compound; symmetry; system; method; remark; overall reaction energy per atom removed [eV]
β-phase ZrF4(100) with a single added ZrF4 unit; -; reaction Zr* + 4 F* + HCl(g) → ZrF3Cl(g) + HF(g) at the added Zr atom (originally bonded to 6 F), simulation cell with a 1.54 nm² cross-section parallel to the surface; rev-vdW-DF2//r2SCAN+rVV10; r2SCAN+rVV10 missed its lab check on which materials etch; 1.57
amorphous AlF3; -; reaction Al* + 3 F* + 2 HCl(g) → Al vacancy + AlFCl2(g) + 2 HF(g) at a top Al atom (originally bonded to 5 F), 1.39 nm² cell; ωB97M-V//r2SCAN+rVV10; "r2SCAN+rVV10 missed its lab check on which materials etch; one site of one small amorphous model"; 4.63
fluorinated monoclinic HfO2(-111) surface at a F coverage of 18.3 nm⁻²; -; reaction Hf* + 4 F* + NH3(g) → Hf vacancy + HfF3(NH2)(g) + HF(g) at a top Hf atom (originally bonded to already come out onto the surface, 6.3 Å from its site, and has 6 F), for a reconstructed variant of the surface, lateral cell area 1.31 nm²; r2SCAN+rVV10; "this method missed its lab check on which materials etch; the surface has many rebuilt forms, and lower ones may exist; the surface is metastable, as it has a lower form"; 4.04
(100) surface of HfF4 with one extra HfF4 unit; -; reaction Hf* + 4 F* + 4 Hhfac(g) → Hf(hfac)4(g) + 4 HF(g) at the added Hf atom (originally bonded to 6 F), simulation cell with a 1.52 nm² cross-section parallel to the surface; RPBE//r2SCAN+rVV10; r2SCAN+rVV10 missed its lab check on which materials etch; 1.18
InF3 in its bulk form; R-3c; etch reaction InF3(s) + C2H6(g) → InF2(C2H5)(g) + HF(g); rev-vdW-DF2//r2SCAN+rVV10; only r2SCAN+rVV10 has a lab check's verdict; 3.28
In2O3(111) (bixbyite, Ia-3, fluorinated surface, 3.4 F/nm²); -; reaction In* + 3 F* + 2 pyridine(g) → In vacancy + InF3(py)2(g) (py = pyridine) at a top In atom (originally bonded to 3 O and 3 F), simulation cell with a 1.78 nm² cross-section parallel to the surface; r2SCAN+rVV10; not checked against measurements; 3.77
bulk Al2O3; R-3c; etch reaction 1/2 Al2O3(s) + 3 H(Me2amd)(g) → Al(Me2amd)3(g) + 1.5 H2O(g) (Me2amd = N,N'-dimethylacetamidinate); RPBE//r2SCAN+rVV10; only r2SCAN+rVV10 has a lab check's verdict; 1.40
amorphous HfF4; -; reaction Hf* + 4 F* + 4 HCOOH(g) → Hf vacancy + Hf(HCOO)4(g) + 4 HF(g) at a top Hf atom (originally bonded to 6 F), 1.39 nm² cell; ωB97M-V//r2SCAN+rVV10; "r2SCAN+rVV10 missed its lab check on which materials etch; one site of one small amorphous model"; 3.54